α-cristobalite SiO2(101) with 4.9 single silanols per nm², N atom (in C5H15N2Si; bonded to 2 C and Si) of the adsorbed product of the step O-H* + SiMe2(NMe2)2 → O-SiMe(NMe2)2* + CH4, coverage 0.61 per nm²
functional: r2SCAN ΔSCF on r2SCAN+rVV10 geometries
remark: its lab check passed, but had no case like this; the product may have lower forms
N 1s XPS binding energy referred to the vacuum level of the surface before adsorption and calibrated to a single measured peak: 403.99 eV

amorphous SiCN:H with a hydrogen content of 39 at.% (simulation cell Si36N22C28H54), reaction Si-H + HBr → Si-Br + H2 of one molecule with one Si-H bond, at one 1.49 Å bond picked as typical, with the attacked Si bonded to 2 H and 2 C, and the leaving H to 1 Si, in the product
functional: r2SCAN+rVV10
remark: the glass is a bond-switching model
net charge on the attacked Si by Bader partitioning: 2.70 e
Bader charge of the molecule-derived Br: -0.70 e

HF on the fully Si–H terminated Si(111) surface, coverage 0.87 per nm², intact
functional: RPA+rSE@PBEsol//r2SCAN+rVV10
remark: not checked against measurements
adsorption energy E_ads (negative = exothermic): -0.12 eV

free-standing (011) slab of monoclinic (P21/c) Hf0.5Zr0.5O2 with 16 cation layers, Hf and Zr in alternate planes, bare
functional: one-shot HSE06 on r2SCAN+rVV10 orbitals and geometries
remark: not checked against measurements; the k-mesh can miss a band edge
ionisation potential referenced to the higher of the two faces' vacuum levels: 7.04 eV
ionization energy (IE) on the side with the lower vacuum energy: 7.00 eV
electron affinity of the surface with the higher vacuum level: 1.66 eV
lower-vacuum-level-side electron affinity: 1.62 eV
calculated Eg (counting any surface states): 5.38 eV

GaN (wurtzite), Mg content 16.7% and Hf content 16.7% of cation sites, (0001) film at -2% biaxial strain, one quasi-random Ga32Mg8Hf8N48 cell
functional: DFT (LDA)
remark: the same calculation in r2SCAN+rVV10 missed its lab check
in-plane optical dielectric constant (perpendicular to c): 5.92
optical dielectric constant along the c-axis: 6.18

amorphous InGaZnO4, In atom (bonded to 4 O; 3.28 Å from the defect) at an O vacancy holding one H (charge -1; as H on metal; the missing O was bonded to 2 Ga and 1 Zn; nearest metals Zn at 1.6 Å, Ga at 1.8 Å, Ga at 1.9 Å, Zn at 3.2 Å and In at 3.3 Å)
functional: LAK on r2SCAN geometries
remark: such values missed their lab check, which had only other elements; a learned potential made the glass; it may ionize in a larger cell; metals trap two of the electrons, and in HSE06 such forms are almost never as stable as charge +1
¹¹⁵In quadrupolar coupling constant C_Q: -223 MHz

β-Si3N4 (0001) facet functionalized with NH2 at 6.0/nm² and NH at 6.0/nm², Si atom (in Cl5Si2; bonded to 2 Cl and Si, and to N of the surface) of the adsorbed product of the step N-H* + Si2Cl6 → N-Si(SiCl3)Cl2* + HCl (SiCl3 = trichlorosilyl), coverage 0.67 per nm²
functional: PBEsol ΔSCF on r2SCAN+rVV10 geometries
remark: its lab check passed, but had no case like this; the product may have lower forms
Si 2p3/2 XPS binding energy referred to the vacuum level of the surface before adsorption and calibrated to a single measured peak: 106.47 eV
XPS chemical shift of Si 2p3/2 from the substrate component: 1.92 eV

amorphous In-Zn-O with In:Zn = 5:1, O atom (bonded to 4 In; 2.94 Å from the defect) at interstitial H (charge -1; as a hydroxyl; nearest metals In at 2.6 Å, In at 2.7 Å, In at 2.8 Å, In at 2.9 Å and In at 2.9 Å)
functional: LAK on r2SCAN geometries
remark: such values missed their lab check; a learned potential made the glass; it may ionize in a larger cell; metals trap two of the electrons, and in HSE06 such forms are almost never as stable as charge +1; includes a lasting rearrangement of the glass
nuclear quadrupole coupling constant C_Q of ¹⁷O: 2.01 MHz

0.25 ML O(hcp)/Ru(0001) in the (2×2) phase, reaction Ru(EtCp)2 → C14H17Ru* + H* (by C-H scission, on the surface's metal atoms; Ru(EtCp)2 = bis(ethylcyclopentadienyl)ruthenium), 1.01 nm² cell
functional: r2SCAN+rVV10
remark: this method missed its lab check on barriers
transition-state level, with the zero of energy at the separated reactants: -1.10 eV

free-standing (101) slab of monoclinic (P21/c) ZrO2 with 7 cation layers, bare
functional: r2SCAN+rVV10
remark: this method missed its lab check
Δd_1,2/d_bulk (cation layers counted from the surface, average of both surfaces): -26.2 %
Δd_2,3/d_bulk (cation layers counted from the surface, average of both surfaces): 17.1 %
Δd_3,4/d_bulk (cation layers counted from the surface, average of both surfaces): -1.8 %

α-Al2O3 (0001) (hydroxylated, bridging OH: 15.3 nm⁻²), C atom (in C6H6N; bonded to H and 2 C; one of 5 alike) of the adsorbed product of the step OH* + aniline → NHPh* + H2O, coverage 0.73 per nm²
functional: r2SCAN on r2SCAN+rVV10 geometries
remark: the product may have lower forms
Bader atomic charge q(C) in the electronic ground state: -0.02 e
Bader charge on C in the core-hole state, including the charge of the hole: -1.29 e
Bader electrons gained by the adsorbate upon core-hole creation (overestimates the charge transfer): 0.12
difference between the highest and lowest initial-state C 1s shifts of like atoms: 0.29 eV

the aqueous cleavage of the Si-Si bond of Si(SiH3)3-SiH3 (a cluster model of silicon) by OH⁻, 3 further explicit waters, etchant at 1 mol/L, direct path with no adduct
functional: LC-ωPBE-D3(BJ)/SMD//B3LYP-D4
remark: this method missed its lab check
reactant-complex free energy at 25 °C, referenced to the free reactants: 36.6 kJ mol⁻¹
ΔG‡ relative to separated reactants at 25 °C (TS1: Si–O forming, Si–Si breaking, H transfer): 76.9 kJ mol⁻¹
relative free energy of the post-cleavage intermediate carrying a new group on its center (25 °C, sum of isolated reactants set to zero): 60.0 kJ mol⁻¹
relative free energy of the second transition structure (H transfer) at 25 °C, with the sum of the isolated reactants set to zero: 77.0 kJ mol⁻¹
Gibbs energy ΔG of the post-reactive complex relative to the reactants at infinite separation (25 °C): -37.8 kJ mol⁻¹

dissociation of adsorbed CH2CHCH into CHCHCH* and H* on Si-terminated NiSi2(111)
functional: harmonic transition-state theory on optB88-vdW//rev-vdW-DF2
remark: the same calculation in rev-vdW-DF2 missed its lab check on barriers
log10 of the forward rate constant in s⁻¹ at 200 °C: 1.0
log10 of the forward rate constant in s⁻¹ at 300 °C: 3.1
log10 of the forward rate constant in s⁻¹ at 400 °C: 4.5
log10 of the reverse rate coefficient in s⁻¹ per surface site at 300 °C, for unit coverages of the reacting species: 5.4

polar orthorhombic ZrO2 (space group 29) with a cation-site Ce fraction of 9.38%, stress-free, one quasi-random Zr29Ce3O64 cell
functional: HSE06 on r2SCAN+rVV10 geometries
remark: not checked against measurements
calculated Eg (counting any defect levels): 3.94 eV

amorphous SiOCN containing 11 atomic percent hydrogen (modeled as Si40O40N18C10H14), reaction Si-N + HF → Si-F + H-N of one molecule with one Si-N bond, at one 1.77 Å bond picked as typical, with the attacked Si bonded to 1 O, 2 N and 1 C, and the leaving N to 3 Si at angles of 107° and 122° to the bond
functional: r2SCAN+rVV10
remark: the glass is a bond-switching model; the molecule splits at another bond first; the attacked bond doesn't fully break
reaction-energy zero-point correction ΔZPE (free gas and pristine glass as reference): 0.14 eV

B-doped anatase TiO2 with 2 B substituting for Ti and 1 oxygen vacancy per 8 formula units, lowest arrangement found, stress-free, space group P1, the ideal anatase cell's axes a ≤ b
functional: r2SCAN+rVV10
remark: not checked against measurements; the anatase cell is probably only metastable; includes local shifts around the defects
average polar displacement of Ti along a: 0.070 angstrom
b component of the average Ti polar displacement: 0.020 angstrom
average polar shift of Ti in the c direction: 0.106 angstrom
point-charge polarization with formal ionic charges: 30.8 μC cm⁻²

O interstitial near the amorphous HfO2/amorphous InGaZnO4 interface, 0.5 Å into the amorphous HfO2 from interface 1, bonded to 1 Hf + 1 O + 1 Zn at charge 0, bonded to 1 Hf + 1 In + 1 Zn at charge -2
functional: DFT-HSE06
remark: one site in one model; includes a wider rearrangement of the stack; not converged with the cell's size; its depth differs with its charge; this method missed its lab check
thermodynamic charge-state transition energy (0/-2) measured from the valence band top of amorphous InGaZnO4: 2.01 eV
Ec − E(0/-2), amorphous InGaZnO4: 0.62 eV
thermodynamic charge-state transition energy (0/-2) measured from the valence band top of amorphous HfO2: 1.73 eV
Ec − E(0/-2), amorphous HfO2: 3.82 eV

gaseous RuMeCl2, name: dichloro(methyl)ruthenium
functional: ωB97X-D3(BJ)
ruthenium–carbon distance: 2.029 angstrom
central atom–ligand distance d(Ru–Cl): 2.224 angstrom
smallest angle subtended at ruthenium by its carbon and chlorine neighbours: 96 °
max. bond angle C-Ru-Cl: 100 °
angle subtended at Ru by two Cl atoms: 164 °

Ta (Im-3m, no. 229), substitutional I (ITa)
functional: RPBE + defect scattering theory
Δρ0/c in the dilute limit: 6.89 μΩ cm per at.%

single adatom of Ru on Cu(100) with one quarter of its top-layer sites taken by Ti
functional: r2SCAN+rVV10
remark: not checked against measurements; the adatom is metastable, as it's lower once it enters or rearranges the surface; the program warned about an electronic state; the added element's arrangement is assumed
hopping barrier along the easiest diffusion direction: 1.211 eV

wurtzite GaN (P6_3mc, no. 186), B-vacancy pair (BGa–VGa), charge -1, spin 1, about C1 symmetry, nucleus: N with 3 Ga at 1.92 to 1.93 Å, 3.63 Å from the atom with the most spin
functional: r2SCAN on HSE06 geometries
e²Qq/h (¹⁴N): 3.48 MHz
site spin magnetisation (Voronoi-cell integration): 0.772 electrons

amorphous In-Zn-O with In:Zn = 1:2, In atom (bonded to 6 O; 3.62 Å from the defect) at an O vacancy holding one H (charge -1; as H on metal; the missing O was bonded to 1 In and 2 Zn; nearest metals Zn at 1.8 Å, Zn at 2.0 Å, In at 2.2 Å, In at 3.2 Å and Zn at 3.3 Å)
functional: LAK on r2SCAN geometries
remark: such values missed their lab check, which had only other elements; a learned potential made the glass; it may ionize in a larger cell; metals trap two of the electrons, and in HSE06 such forms are almost never as stable as charge +1
¹¹⁵In quadrupolar coupling constant C_Q: 120 MHz

wurtzite GaN with Mg on 16.7% of the cation sites and Si on 16.7% of the cation sites, (0001) film at -2% biaxial strain, one quasi-random Ga32Mg8Si8N48 cell
functional: r2SCAN+rVV10
average effective coordination number of Ga: 3.9
average first-shell bond length of Ga: 1.920 angstrom
average effective coordination number of Mg: 3.9
average first-shell bond length of Mg: 2.008 angstrom
average effective coordination number of Si: 3.9
average first-shell bond length of Si: 1.759 angstrom

cubic InAs (F-43m, no. 216)
functional: HSE06 (partly with r2SCAN force constants) + Boltzmann transport (3- and 4-phonon scattering)
remark: only informally compared with measurements
isotopically pure lattice thermal conductivity at room temperature: 27.3 W/(m·K)

the gas-phase reaction AlMe2Cl(C2H4) → AlMe2Cl + C2H4
functional: r2SCAN-D4//PBE0-D3(BJ)
remark: this method missed its lab check; a ligand is only loosely held
BDE_298: 40.2 kJ mol⁻¹

V_N near the Si3N4/GaN interface on the polar faces of GaN, 3.9 Å into the GaN from interface 1, the Ga face, (0001), of GaN against Si3N4, at a site bonded to 4 Ga
functional: DFT-r2SCAN
remark: one site in one model; the same calculation in HSE06 missed its lab check
U_eff = E(q+1) + E(q−1) − 2E(q) at q = +2: -0.03 eV
U_eff = E(q+1) + E(q−1) − 2E(q) at q = +1: 2.25 eV
U_eff = E(q+1) + E(q−1) − 2E(q) at q = 0: 0.35 eV

amorphous HfO2 with 6.7×10¹⁴ OH/cm², reaction O-H* + Ru(EtCp)2 → O-Ru(EtCp)* + EtCpH (Ru(EtCp)2 = bis(ethylcyclopentadienyl)ruthenium) at a full inhibitor layer of acetic acid (bound by AcOH + OH* → C2H3O2* + H2O; 6.7 per nm²), less one molecule per cell,, 1.19 nm² cell, gas at 10 Pa
functional: transition-state theory on r2SCAN+rVV10
remark: not checked against measurements; a surface atom is drawn up, over an unknown barrier; one patch of a glass that a learned potential made; other bonds change too; with estimated vibrations
Arrhenius activation energy for desorption of the gaseous product at 250 °C: 1.07 eV
log10 of the pre-exponential factor for product desorption in s⁻¹ at 250 °C: 18.7
decadic logarithm of the rate constant for release of the gaseous product from the surface in s⁻¹ at 250 °C: 8.4

zinc-blende SiC, H interstitial defect (H_{i}), in its lowest form at each charge
functional: DFT-HSE06
remark: not checked against measurements
isotropic elastic dipole in charge state -1 with the Fermi level at the VBM (positive for lattice expansion): 3.6 eV

LaMgAg (P-62m, no. 189), r2SCAN structure
functional: DFT-PBEsol
a-axis ρ₀λ figure of merit in the constant-mean-free-path approximation: 21.6 ×10⁻¹⁶ Ω m²
c-axis ρ₀λ figure of merit in the constant-mean-free-path approximation: 11.7 ×10⁻¹⁶ Ω m²
ρ0λ from the directionally averaged conductivity in the constant-mean-free-path approximation: 16.8 ×10⁻¹⁶ Ω m²

gas-phase dissociative electron attachment e⁻ + ZnMe(OPh) → ZnMe + OPh⁻
functional: PBE0-D3(BJ)//ωB97X-D3(BJ)
remark: not checked against measurements
minimum energy thermochemically required for the reaction at 0 K: 0.88 eV

wz-Al0.75Sc0.25N with a cation-site Ga concentration of 16.7%, (0001) film at +3% biaxial strain, one quasi-random Al28Sc12Ga8N48 cell, uniform polarization reversal through the layered hexagonal structure
functional: HSE06 on r2SCAN+rVV10 geometries
calculated Eg (at the transition state): 3.05 eV

HfSi (Pnma, no. 62), random distribution of hafnium vacancies, 6.2 per 100 lattice sites, or 12% of the Hf sites
functional: DFT-PBEsol
shortest Hf–Hf distance: 3.21 angstrom
shortest Hf–Si distance: 2.62 angstrom
shortest Si–Si distance: 2.34 angstrom